Simulation summary

Compound; Space group; System; Theory; Result
(10-10)-oriented TiNiGa surface; P-62m; terminated by half a plane of TiNiGa, with Ga beneath; r²SCAN; tensile surface stress averaged over directions 1.5 N/m
strontium imide (SrNH); Pnma; O-for-N substitution (O_N), in the growth that favours it most; r²SCAN with HSE06 band edges; formation energy with Fermi level in mid gap 1.14 eV
HfxV1−xN (x = 0.25); Fm-3m; random substitutional alloy; r²SCAN; "mixing energy -15.2 meV/atom; interaction parameter -0.163 eV per shared site; density 8.17 g/cm³; volume above Vegard's law 3.2 %"
(101)-oriented Ba2NbO4 surface; I4/mmm; terminated by half a plane of O, with Ba beneath; r²SCAN; tensile surface stress averaged over directions 1.2 N/m